First-principles data

According to HSE06, a substitutional Ti impurity in diamond cubic Si (charge -1, spin 1/2, about D2d symmetry, nucleus: Si with 4 Si at 2.34 to 2.36 Å, 3.87 Å from the atom with the most spin, mean of 4 alike) (remark: sensitive to the k-mesh; the isotropic part lacks core polarization) has a ²⁹Si A-tensor principal component of least magnitude of -0.71 MHz, a middle principal silicon-29 HFC value by magnitude of -0.96 MHz and a largest-magnitude principal value of the ²⁹Si hyperfine tensor of -1.29 MHz.
At the HSE06 level, Y on Si's site in alpha-quartz SiO2 (P3221) (charge 0, spin 1/2, about C1 symmetry, nucleus: Si with 4 O at 1.60 to 1.67 Å, 1.67 Å from the atom with the most spin) (remark: the isotropic part lacks core polarization) shows a ²⁹Si A-tensor principal component of least magnitude of 36.9 MHz, a middle principal silicon-29 HFC value by magnitude of 39.4 MHz and a largest-magnitude principal value of the ²⁹Si hyperfine tensor of 39.8 MHz.
According to HSE06, As on Si's site next to interstitial H in 4H-SiC (P63mc) (4H polytype, charge +1, spin 1/2, on the quasi-cubic site of Si, about Cs symmetry, nucleus: Si with 4 C at 1.87 Å and 1 H at 1.94 Å, 3.26 Å from the atom with the most spin) (remark: this charge is never the stable one; the isotropic part lacks core polarization) has a ²⁹Si A-tensor principal component of least magnitude of -40.4 MHz, a middle principal silicon-29 HFC value by magnitude of -41.1 MHz and a largest-magnitude principal value of the ²⁹Si hyperfine tensor of -49.3 MHz.
At the HSE06 level, a Ti dopant on a Si site next to interstitial H in β-Si₃N₄ (charge -2, spin 1/2, about Cs symmetry, nucleus: Si with 4 N at 1.69 to 1.76 Å, 3.28 Å from the atom with the most spin, mean of 2 alike) (remark: the isotropic part lacks core polarization) shows a ²⁹Si A-tensor principal component of least magnitude of -26.9 MHz, a middle principal silicon-29 HFC value by magnitude of -27.0 MHz and a largest-magnitude principal value of the ²⁹Si hyperfine tensor of -30.6 MHz.